First-principles data

The reaction O-TaCl3(OH)* + H2O → O-TaCl2(OH)2* + HCl (co-reactant's ligand exchange; following O-H* + TaCl5 → O-TaCl4* + HCl and then O-TaCl4* + H2O → O-TaCl3(OH)* + HCl; the grafted Ta is bonded to one O and one OH of the surface) on hydroxylated α-cristobalite SiO2(101) (single silanols, 4.9 OH/nm²) (1.63 nm² supercell) was studied in RPBE//r²SCAN+rVV10 (remark: r2SCAN+rVV10 missed its lab check on barriers; no saddle was found), where its activation barrier (from the adsorbed state) equals 0.50 eV and its overall barrier (largest rise from any state to a later one, desorption included) equals 0.64 eV.